Ni5Ir [C2/m, no. 12]
functional: r²SCAN
ρ_calc: 11.90 g/cm^3
decomposition energy (negative if stable): 15 meV/atom
cohesive energy per atom: 5.06 eV/atom
total density of states (TDOS) at EF: 1.11 per eV per atom

Hg2CdZnS4 [I-42m]
functional: r²SCAN
ρ_calc: 6.11 g/cm^3
decomposition energy (negative if stable): 25 meV/atom
cohesive energy per atom: 2.44 eV/atom

silver orthovanadate [C2/c, no. 15]
functional: r²SCAN
ρ_calc: 6.30 g/cm^3
decomposition energy (negative if stable): -49 meV/atom
cohesive energy per atom: 4.33 eV/atom

TaW2 [Fmmm, no. 69]
functional: r2SCAN+rVV10
ρ_calc: 18.58 g/cm^3
decomposition energy (negative if stable): 50 meV/atom
cohesive energy per atom: 8.45 eV/atom
total density of states (TDOS) at EF: 0.41 per eV per atom

Sr2Au3Zn2 [Cmcm, no. 63]
functional: r²SCAN
ρ_calc: 9.19 g/cm^3
decomposition energy (negative if stable): 2 meV/atom
cohesive energy per atom: 3.04 eV/atom
total density of states (TDOS) at EF: 0.39 per eV per atom

diarsenic pentasulfide [Fdd2, no. 43]
functional: r²SCAN
ρ_calc: 2.43 g/cm^3
decomposition energy (negative if stable): 47 meV/atom
cohesive energy per atom: 3.00 eV/atom

Hf2Co [Fd-3m]
functional: r²SCAN
ρ_calc: 12.91 g/cm^3
decomposition energy (negative if stable): 85 meV/atom
cohesive energy per atom: 6.01 eV/atom
total density of states (TDOS) at EF: 0.80 per eV per atom

MgInAlSe4 [I-4, no. 82]
functional: r2SCAN+rVV10
ρ_calc: 4.25 g/cm^3
decomposition energy (negative if stable): 4 meV/atom
cohesive energy per atom: 3.75 eV/atom